Simulation summary

cesium magnesium arsenide (Cs4MgAs2) (space group R-3m, rhombohedral)
functional: evGW0@r²SCAN
computed energy gap: 1.43 eV

Ru-Ir compound RuIr4 (space group I4/m, tetragonal), (1 1 0)-oriented surface, 17.1 Å film
functional: HSE12
computed energy gap: 0.00 eV

Ta-Co-Ni-Al compound Ta2CoNi5Al4 (space group I4/mmm, tetragonal)
functional: HSE06
computed energy gap: 0.00 eV

Li2PbO3 (space group C2/c), (010) surface, 9.3 Å film
functional: HSEsol
computed energy gap: 2.84 eV

H4 I8 La3 Sc1 (space group Imm2, orthorhombic)
functional: B3LYP
computed energy gap: 3.82 eV

titanium copper fluoride (TiCu2F8) (space group P-3m1, trigonal)
functional: HSE06
computed energy gap: 4.13 eV

VCu2 (space group P6/mmm), (10-10) surface, 7.2 Å film
functional: rev-vdW-DF2
computed energy gap: 0.00 eV

Mn-Pd compound MnPd10 (space group C2/m, monoclinic), (0 0 1)-oriented surface, 11.8 Å film
functional: PBEsol
computed energy gap: 0.00 eV

Pd-Ag-Sn compound Pd4AgSn (space group C2/m, monoclinic)
functional: HSE06
computed energy gap: 0.00 eV

Mo4CoGaSe7S (space group R3m)
functional: HSE06
remark: doubtful: the cells may differ in a second way, such as a distortion that only some of them made, so their differences needn't come from the stated change
computed energy gap: 1.27 eV

Cd3 Hg3 Mg4 S2 Se8 (space group Pm, monoclinic)
functional: TASK
computed energy gap: 1.57 eV

Cd3 S1 Se2 (0 1 0) surface (space group Cc, monoclinic), 6.4 Å film
functional: HSE06
computed energy gap: 2.38 eV

nickel zinc oxide (Ni4ZnO5) (space group Immm, orthorhombic)
functional: HSEsol
remark: not the ground state
computed energy gap: 3.10 eV

Y3AgPd2Si2Ge (space group Amm2)
functional: LDA
computed energy gap: 0.00 eV

Cu2HfS2Se (space group C2/m), (001) surface, 13.3 Å film
functional: HSE06
computed energy gap: 1.55 eV

palladium gold bismuth antimonide (Pd3AuBi6Sb2) (space group R-3, rhombohedral)
functional: r²SCAN
computed energy gap: 0.00 eV

Pt-Au compound PtAu3, (11-20)-cut slab, about 7 Å thick ({110} on the underlying cubic axes), with Pd for the outermost Au
functional: PBEsol
computed energy gap: 0.00 eV

Ge1 Sb1 V1 (1 0 0) surface (space group P4/nmm, tetragonal), 3.6 Å film
functional: HSEsol
remark: doubtful
computed energy gap: 0.42 eV

SnTe3 (space group P4/nmm), (100) surface, 11.0 Å film
functional: r²SCAN+SOC
computed energy gap: 0.00 eV

Co4Ni5 (space group I4/mmm), (100) surface, 14.7 Å film
functional: LDA
computed energy gap: 0.00 eV

ZnVO3 (space group Pnma), (100) surface, 5.1 Å film
functional: PBEsol
computed energy gap: 0.00 eV

Hg1 S2 Se2 Te1 Zn4 (space group Pm, monoclinic)
functional: HSE06
computed energy gap: 0.27 eV

silicon disulfide (space group P4_2/nmc, tetragonal)
functional: LDA
computed energy gap: 1.39 eV

Ta-Cu-Al compound Ta3Cu2Al3 (space group P3m1, trigonal), (11-20)-oriented surface, 8.7 Å film
functional: HSE06
computed energy gap: 0.00 eV